Calculated properties

HSE12 run on Mo2WSTeSe4 (space group Cm) finished: computed band-gap energy = 1.54 eV
hybrid DFT (HSE06) run on TiRu2PbO6 (space group R3), Bi dopant on a Pb site (BiPb), on 1 of 4 sublattice sites (remark: doubtful: it includes the strain energy of another functional's geometry) finished: energy of substitution = -0.74 eV
r²SCAN+SOC run on BiIn4AgNi6 (space group Imm2) finished: average DOS within approximately ±0.4 eV of the Fermi level = 0.508 states/eV per atom
r²SCAN+D3(BJ) run on VOBr2 (space group Immm), two-dimensional structure, number of layers: 3 finished: mean nearest-neighbor separation = 2.168 Å, distance between the outermost atomic planes = 16.35 Å, mean interlayer d-spacing = 6.396 Å
DFT (PBEsol) run on MgCa5S6 (space group C2/m), In dopant on a Ca site (InCa) (site 1 of 3), x_In = 5% finished: net μ_spin per cell = 1 μ_B, largest single-site spin moment (m_max) = 0.311 μ_B
DFT (PBEsol) run on ordered Cs0.5Li0.5CuBr2(001) slab (space group I222), 13.5 Å thick film finished: computed minimum direct band gap = 2.458 eV
DFT (PBEsol) run on Zr4As3N (space group Pm-3m) finished: average DOS within approximately ±0.4 eV of the Fermi level = 0.480 states/eV per atom, Hill shear modulus = 71.90 GPa, modulus of elasticity (Hill average) = 184.9 GPa, highest Γ-point phonon frequency of the simulation cell = 295.1 cm⁻¹, Poisson's ratio (Hill) = 0.286, polycrystalline longitudinal sound velocity = 5.867 km s⁻¹
DFT (r2SCAN) run on Sc2SbTe (space group R3m) finished: unit cell dimension a = 4.092 Å, unit cell dimension c = 21.41 Å
r²SCAN+D3(BJ) run on ordered Hf0.75Zr0.25S1.75Se0.25 (space group Pm), neutral vacancy on the S sublattice (VS) (site 1 of 7), calculated in a cell of 24 atoms (remark: doubtful) finished: net μ_spin per cell = 0.461 μ_B, largest single-site spin moment (m_max) = 0.036 μ_B
r²SCAN+D3(BJ) run on Al2PAs (space group Pca21), neutral P vacancy, 32-atom cell, from the pure elements (remark: doubtful: it includes the strain energy of another functional's geometry) finished: formation energy = 3.48 eV
hybrid DFT (HSE06) run on Ba2NCl (space group R-3m) finished: computed largest gap near EF = 1.945 eV, computed ε(lowest unoccupied) − ε(highest occupied) = 1.945 eV
hybrid DFT (HSE06) run on Ta2Sr2O7 (space group Cmcm), H dopant on an O site (HO) (site 4 of 5), on 1 of 28 sublattice sites finished: computed largest gap near EF = 4.143 eV, computed ε(lowest unoccupied) − ε(highest occupied) = 0.000 eV [lab value: undoped Ta2Sr2O7 (Cmcm): band gap = 4.5 eV]
DFT (PBEsol) run on NbMo7 (space group R-3m), neutral Mo-on-Nb antisite, 32-atom cell, Mo-rich finished: formation energy = -0.05 eV
hybrid DFT (HSE06) run on AlIn5P3Sb3 (space group Cm), neutral vacancy on the P sublattice (VP) (site 2 of 3), calculated in a cell of 36 atoms finished: computed largest gap near EF = 0.347 eV, computed ε(lowest unoccupied) − ε(highest occupied) = 0.000 eV
DFT (LDA) run on Zr2IClBr4 (space group Amm2) (remark: doubtful: it includes the strain energy of another functional's geometry) finished: alloy formation enthalpy from the Cmcm parent compounds ZrIBr2 and ZrClBr2 = 9.732 meV per atom
BEEF-vdW run on GaCuMn(11-20) slab (space group P63/mmc), 8.2 Å thick film finished: work function Φ = 4.75 eV
DFT (r2SCAN) run on Sc8N5 (space group R-3m), neutral vacancy on the Sc sublattice (VSc) (site 1 of 4), calculated in a cell of 52 atoms finished: mean outward displacement of first-shell atoms from the defect site = 0.134 Å, greatest distance moved by any host atom = 0.134 Å
r²SCAN+rVV10 run on Ni3Ag3TeO8 (space group C2/m) finished: average DOS within approximately ±0.4 eV of the Fermi level = 0.212 states/eV per atom, largest single-site spin moment (m_max) = 1.546 μ_B
DFT (PBEsol) run on HfAgKF6 (space group P312) finished: computed largest gap near EF = 3.201 eV, computed ε(lowest unoccupied) − ε(highest occupied) = 3.201 eV
mBEEF run on WAl (space group Fd-3m), (110) surface, 8.8 Å film finished: average DOS within approximately ±0.2 eV of the Fermi level = 0.573 states/eV per atom
PET-OMat-S (machine-learned potential) run on Sr2LiSiO4F (space group P21/m), Zn dopant on a Li site (ZnLi), on 1 of 4 sublattice sites finished: energy of substitution = 3.76 eV
DFT (PBEsol) run on Fe4Co3Ni9 (space group P-4m2) finished: bulk modulus B = 228 GPa
r²SCAN+rVV10 run on Mo2C (space group P-31m), Mg substituting for Mo, 1 in 18 finished: energy of substitution = 0.37 eV
r²SCAN+D3(BJ) run on 2H-MoSe2, Ge dopant on a Mo site (GeMo), on 1 of 8 sublattice sites finished: energy of substitution = 4.62 eV
DFT (r2SCAN) run on ordered PbSe0.5Te0.5 (space group P4/nmm), neutral vacancy on the Te sublattice (VTe), calculated in a cell of 32 atoms finished: mean outward displacement of first-shell atoms from the defect site = -0.112 Å, greatest distance moved by any host atom = 0.346 Å
hybrid DFT (HSE06) run on Y2Sb(100) slab (space group P4/nmm), 8.8 Å thick film (remark: doubtful: it includes the strain energy of another functional's geometry) finished: surface energy per unit area = 0.99 J m⁻²
DFT (PBEsol) run on beta-FeBiO3(100) slab (space group Pnma), 5.5 Å thick film (remark: not the ground state; doubtful) finished: surface energy per unit area = 0.60 J m⁻²
PET-OMat-S (machine-learned potential) run on SnFe3Hf2 (space group P63/mmc), neutral vacancy on the Fe sublattice (VFe), 36-atom simulation cell, with respect to the elemental phases finished: formation energy = 1.89 eV
DFT (r2SCAN) run on PbZrO3 (space group Pbam), Ga substituting for Pb (8-fold site), 1 in 8 finished: energy of substitution = 0.87 eV
hybrid DFT (HSE06) run on V2Sn2PtSe10 (space group Cm), two-dimensional structure, number of layers: 2 (remark: not the ground state) finished: computed band-gap energy = 0.00 eV
SG4 run on Al4CuNi2Pt(110) slab (space group P4mm), 10.3 Å thick film (remark: doubtful: it includes the strain energy of another functional's geometry) finished: surface energy per unit area = 1.56 J m⁻²
r²SCAN+SOC run on Ir2Si (space group Pnma) (remark: doubtful: it includes the strain energy of another functional's geometry) finished: formation energy from the elements = -0.46 eV/atom